Computed values

* monoclinic zirconia [P21/c, #14], scandium dopant on a zirconium site paired with a scandium dopant on a zirconium site (Sc(Zr)–Sc(Zr)), charge -1, spin 1/2, about C1 symmetry, nucleus: O with 3 Zr at 2.05 to 2.20 Å, 2.72 Å from the atom with the most spin: HSE06 hybrid DFT (remark: this charge is never the stable one) smallest-magnitude principal value of the ¹⁷O hyperfine tensor -1.75 MHz, principal component of A(¹⁷O) with the second-largest magnitude -2.14 MHz, largest-magnitude principal value of the ¹⁷O hyperfine tensor -26.4 MHz, core correction A_1c to the ¹⁷O Fermi-contact hyperfine coupling 6.77 MHz
* wurtzite aluminum nitride [P63mc, #186], iridium dopant on an aluminum site (Ir(Al)), defect charge -1, spin magnetic moment 3 μ_B: PBEsol (partly with r²SCAN force constants) + T-matrix (remark: not checked against measurements; the defect's scattering is probably a little low; a charged defect's resonance can depend on the cell's size; leaves out scattering by the defect's spin or reorientation) frequency of the lowest phonon-scattering resonance, sharp or broad, determined from scattering phase shifts 1.7 THz
* Si0.5Ge0.5(100) with OH on the Si atom and H on the Ge atom of every dimer, alternating sides along the row, band of the bend of OH bonded to Si (mixed with the Si-O stretch of OH bonded to Si; motion of the slab's own bonds; 2 modes per cell) at the reacting site after the step O-H* + MoO2Cl2 → O-MoO2Cl* + HCl, 1.2 nm² per periodic cell: rev-vdW-DF2 (remark: not checked against measurements; one random arrangement of the alloy; the product may have lower forms) I_IR per cell (E ⊥ surface) 11 km/mol
* polar orthorhombic (Pca21) Hf0.5Zr0.5O2 with Mg on 6.25% of the cation sites and compensating vacancies on 3.12% of the O sites, (111) film at +2% biaxial strain, one quasi-random Hf15Zr15Mg2O62 cell, uniform polarization reversal with the polar and spacer layers swapping roles: DFT (PBEsol) (remark: the same calculation in r2SCAN+rVV10 missed its lab check; real films switch at far lower fields) intrinsic coercive field from the maximum slope of the switching path, forward 9.2 MV/cm, backward intrinsic coercive field (maximum-slope estimate from the switching path) 5.2 MV/cm